Sc4RhPd2 in No. 166 by r2SCAN meta-GGA → resistivity times mean free path along worst axis 21.6 ×10⁻¹⁶ Ω m²
Y2Rh3PtGe4 in No. 115 by r2SCAN meta-GGA → states at Fermi level with spin-orbit coupling 0.38 per eV per atom
AuAsF6 in Ia-3 by r2SCAN meta-GGA → electrons per atom (filled shells, Au 5d) 9.9, band centre from the valence band top (filled shells, Au 5d) -0.48 eV, electrons per atom (filled shells, As 4s) 0.6, band centre from the valence band top (filled shells, As 4s) -11.28 eV, electrons per atom (filled shells, As 4p) 0.9, band centre from the valence band top (filled shells, As 4p) -7.52 eV
PuAl2Si2 in No. 74 by r2SCAN meta-GGA → states at Fermi level with spin-orbit coupling 0.55 per eV per atom
Pd2OF3 in No. 6 by r2SCAN meta-GGA → electrons per atom (filled shells, Pd 4d) 8.2, band centre from the Fermi level (filled shells, Pd 4d) -3.06 eV, electrons per atom (filled shells, O 2p) 4.7, band centre from the Fermi level (filled shells, O 2p) -4.26 eV, electrons per atom (filled shells, F 2p) 5.6, band centre from the Fermi level (filled shells, F 2p) -5.31 eV
K2MnZr2Se6 in C2/m by r2SCAN+rVV10 → nearest neighbours (Zr–Se) 2.69 Å, nearest neighbours (Mn–Se) 2.72 Å, nearest neighbours (K–Se) 3.24 Å
Gd2HfO5 in No. 15 by r2SCAN meta-GGA → electrons per atom (filled shells, O 2p) 4.9, band centre from the valence band top (filled shells, O 2p) -1.71 eV
EuY2TaO7 in Cmcm by r2SCAN shifted to the HSE06 gap → refractive index at long wavelengths 1.96, electronic permittivity 3.83, refractive index at 589 nm 1.99, birefringence at long wavelengths 0.023, birefringence at 589 nm 0.022, Abbe number 33
Mn6Ga2CN in No. 225 by r2SCAN meta-GGA → states at the Fermi level 0.28 per eV per atom
Ti3VGa2 in No. 65 by r2SCAN meta-GGA → quadrupole coupling size (Ga) 6.80 MHz, highest NQR line (Ga) 3.40 MHz
KBeMnS3 in No. 63 by HSE06 hybrid DFT → calculated least direct gap 1.23 eV
La4PSe2S in No. 10 by r2SCAN+rVV10 → elastic constant (C46) 27.1 GPa
LaRhIrAl5 in No. 44 by r2SCAN meta-GGA → permittivity at 633 nm (ε1) -4.0, permittivity at 633 nm (ε2) 15
Ta8Nb3 in No. 12 by r2SCAN meta-GGA → calculated band gap 0.00 eV
Ba3Sr6Ca in P21/m by r2SCAN meta-GGA → nearest neighbours (Sr–Sr) 4.16 Å, nearest neighbours (Sr–Ca) 4.19 Å, nearest neighbours (Ba–Sr) 4.25 Å
Li4IrTcO6 in No. 5 by r2SCAN meta-GGA → calculated least direct gap 0.87 eV, calculated band gap with spin-orbit coupling 0.79 eV